| Formula | Symmetry | Functional | Remark | Result | experiment |
|---|---|---|---|---|---|
| cassiterite (SnO2) | - | LDA | the highest polar mode's | long-wavelength transverse optical (TO) phonon frequency 597 cm-1 | - |
| NiWO4 | P2/c | r2SCAN+D4 | the highest polar mode's | long-wavelength transverse optical (TO) phonon frequency 852 cm-1 | - |
| monoclinic Ba2CuTeO6 | C2/m | PBE | it relaxed far from the starting structure; the highest polar mode's | long-wavelength transverse optical (TO) phonon frequency 628 cm-1 | - |
| arcanite (K2SO4) | - | PBE | the highest polar mode's | long-wavelength transverse optical (TO) phonon frequency 1103 cm-1 | - |
| zinc-blende CdTe | F-43m | rVV10 | - | long-wavelength transverse optical (TO) phonon frequency 133 cm-1 | zone-centre TO phonon 140 cm⁻¹ (zincblende, 300 K, FIR reflectivity and Raman) |
| pyrochlore Nd2Zr2O7 | - | PBE+D3 | the highest polar mode's | long-wavelength transverse optical (TO) phonon frequency 486 cm-1 | - |
| AlN | F-43m | B3LYP | - | long-wavelength transverse optical (TO) phonon frequency 650 cm-1 | zone-centre TO phonon 655 cm⁻¹ (zincblende) |
| rock-salt MgS | Fm-3m | BLYP | - | long-wavelength transverse optical (TO) phonon frequency 190 cm-1 | zone-centre TO phonon 237 cm⁻¹ (NaCl type) |
| cubic PbF2 | Fm-3m | HSEsol | - | long-wavelength transverse optical (TO) phonon frequency 102 cm-1 | zone-centre TO phonon 106 cm⁻¹ (fluorite, 298 K) |
| diamond-cubic Ge | - | BLYP | - | long-wavelength transverse optical (TO) phonon frequency 248 cm-1; ωLO(Γ) 248 cm-1 | zone-centre TO phonon 298 cm⁻¹ (diamond, 300 K, Raman phonon), zone-centre LO phonon 301 cm⁻¹ (diamond, 298 K) |
| orthorhombic TbMnO3 | Pnma | r2SCAN+U | the highest polar mode's | long-wavelength transverse optical (TO) phonon frequency 580 cm-1 | - |
| rock-salt KBr | - | SCAN | - | long-wavelength transverse optical (TO) phonon frequency 120 cm-1 | zone-centre TO phonon 120 cm⁻¹ (NaCl structure, 90 K, inelastic neutron scattering) |
| ilmenite-type NiTiO3 | - | r2SCAN+D3 | the highest polar mode's | long-wavelength transverse optical (TO) phonon frequency 680 cm-1 | - |
| wurtzite GaN | P6_3mc | PBE+D3 | the highest polar mode's | long-wavelength transverse optical (TO) phonon frequency 541 cm-1 | zone-centre TO phonon 559 cm⁻¹ (wurtzite, E1, bulk) |
| rock-salt MnO | Fm-3m | HSEsol | - | long-wavelength transverse optical (TO) phonon frequency 259 cm-1 | zone-centre TO phonon 262 cm⁻¹ (main resonance of two-oscillator fit, IR reflectivity oscillator fit) |
| pyrochlore Y2Ti2O7 | Fd-3m | r2SCAN+D4 | the highest polar mode's | long-wavelength transverse optical (TO) phonon frequency 548 cm-1 | - |
| HgTe | F-43m | optB86b-vdW | - | long-wavelength transverse optical (TO) phonon frequency 103 cm-1 | zone-centre TO phonon 119 cm⁻¹ (zincblende, 77 K) |
| NaCl-type AgF | - | BLYP | - | long-wavelength transverse optical (TO) phonon frequency 141 cm-1 | zone-centre TO phonon 5.1 THz (NaCl structure) |
| zircon-type HoPO4 | - | BLYP | the highest polar mode's | long-wavelength transverse optical (TO) phonon frequency 989 cm-1 | - |
| rock-salt RbBr | Fm-3m | r2SCAN+D3 | - | long-wavelength transverse optical (TO) phonon frequency 93.5 cm-1 | zone-centre TO phonon 88 cm⁻¹ (infrared reflectivity oscillator fit) |
| zinc-blende ZnSe | - | revPBE | - | long-wavelength transverse optical (TO) phonon frequency 187 cm-1 | zone-centre TO phonon 206 cm⁻¹ (zincblende, 300 K) |
| T′-phase Nd2CuO4 | - | r2SCAN+rVV10 | the highest polar mode's | long-wavelength transverse optical (TO) phonon frequency 516 cm-1 | - |
| cubic perovskite KCoF3 | - | RPBE | the highest polar mode's | long-wavelength transverse optical (TO) phonon frequency 199 cm-1 | - |
| gurimite (Ba3V2O8) | - | B3LYP | the highest polar mode's | long-wavelength transverse optical (TO) phonon frequency 878 cm-1 | - |